- Ca5 Ir1 Sm2 [R$\bar{3}$m]: r2SCAN (remark: 4f moments left out) magnetization M 0.00 μB/atom
- ordered Ge$_{0.75}$Si$_{0.25}$H [P3m1]: r2SCAN+rVV10 magnetization M 0.00 μB/atom
- Tm11S14 [Cm]: r2SCAN (remark: 4f moments left out) magnetization M 0.00 μB/atom
- InGa3N4 [P-4m2]: r2SCAN magnetization M 0.00 μB/atom
- Be5 Ni2 [P6/mmm]: r2SCAN magnetization M 0.00 μB/atom
- C2 Mo3 [R$\bar{3}$c]: r2SCAN magnetization M 0.00 μB/atom
- Be2 Pd1 [P6$_{3}$/mmc]: r2SCAN magnetization M 0.00 μB/atom
- B1 Hf2 O8 P1 [I$\bar{4}$m2]: r2SCAN magnetization M 0.00 μB/atom
- Li1 S7 Sm3 Sn1 [P6$_{3}$]: HSE06 (remark: 4f moments left out) magnetization M 0.00 μB/atom
- NiMn2Se4 [Fd-3m]: r2SCAN magnetization M 0.86 μB/atom
- Co1 N4 Ti6 [Cmcm]: r2SCAN (remark: the magnetic order is undecided) magnetization M 0.05 μB/atom
- Co3 Ge2 [Pnma]: r2SCAN magnetization M 0.00 μB/atom
- Sn1 Te1 [P6$_{3}$/mmc]: r2SCAN+rVV10 magnetization M 0.00 μB/atom
- La1 S1 Se1 [P2$_{1}$/c]: r2SCAN magnetization M 0.00 μB/atom
- Ag3ZrTeI5 [Cm]: r2SCAN+rVV10 magnetization M 0.00 μB/atom
- B4 N1 Sc2 Ti1 [R3m]: r2SCAN magnetization M 0.00 μB/atom
- Cu2 Li1 Sb2 Sr1 [P$\bar{3}$m1]: r2SCAN magnetization M 0.00 μB/atom
- VO2F [Pmna]: r2SCAN magnetization M 0.00 μB/atom
- Be1 Hf1 Si1 [I4$_{1}$md]: r2SCAN+rVV10 magnetization M 0.00 μB/atom
- Cd2 F7 Ga1 [C2/m]: r2SCAN magnetization M 0.00 μB/atom
- S4 Sc2 Sn1 [Pnma]: r2SCAN magnetization M 0.00 μB/atom
- YAl3N4 [P63mc]: r2SCAN magnetization M 0.00 μB/atom
- F2 N3 Sc1 Zr2 [Cmcm]: r2SCAN magnetization M 0.00 μB/atom
- Ba1 N3 Ti1 Y1 [C2/c]: HSEsol magnetization M 0.00 μB/atom